Simulation summary

1. ordered Mg0.5Hg0.5O [P63/mmc, No. 194]: G0W0@r2SCAN (with r2SCAN's spin-orbit coupling added) calculated lowest direct energy gap at the G0W0 level including spin–orbit interaction 3.82 eV, calculated offset of the smallest direct gap above the band gap in G0W0 with SOC 0.31 eV
2. La4O4Se3 [Amm2]: G0W0@r2SCAN (with r2SCAN's spin-orbit coupling added) calculated lowest direct energy gap at the G0W0 level including spin–orbit interaction 2.58 eV, calculated offset of the smallest direct gap above the band gap in G0W0 with SOC 0.04 eV
3. RbScHf2O6 [P3m1]: G0W0@r2SCAN (with r2SCAN's spin-orbit coupling added) calculated lowest direct energy gap at the G0W0 level including spin–orbit interaction 5.85 eV, calculated offset of the smallest direct gap above the band gap in G0W0 with SOC 0.02 eV
4. ordered AuBr0.5Cl0.5 [I41md, No. 109]: G0W0@r2SCAN (with r2SCAN's spin-orbit coupling added) calculated lowest direct energy gap at the G0W0 level including spin–orbit interaction 2.51 eV, calculated offset of the smallest direct gap above the band gap in G0W0 with SOC 0.00 eV
5. Be(OH)2 [P212121]: G0W0@r2SCAN calculated lowest direct energy gap at the G0W0 level including spin–orbit interaction 9.09 eV, calculated offset of the smallest direct gap above the band gap in G0W0 with SOC 0.00 eV
6. BiCdO2I [P4mm, No. 99]: G0W0@r2SCAN (with r2SCAN's spin-orbit coupling added) calculated lowest direct energy gap at the G0W0 level including spin–orbit interaction 3.05 eV, calculated offset of the smallest direct gap above the band gap in G0W0 with SOC 0.21 eV
7. Na2PtBr6 [Fm-3m, No. 225]: G0W0@r2SCAN (with r2SCAN's spin-orbit coupling added) calculated lowest direct energy gap at the G0W0 level including spin–orbit interaction 2.94 eV, calculated offset of the smallest direct gap above the band gap in G0W0 with SOC 0.09 eV
8. BaSb2O6 [P-31m, No. 162]: G0W0@r2SCAN (with r2SCAN's spin-orbit coupling added) calculated lowest direct energy gap at the G0W0 level including spin–orbit interaction 5.77 eV, calculated offset of the smallest direct gap above the band gap in G0W0 with SOC 0.11 eV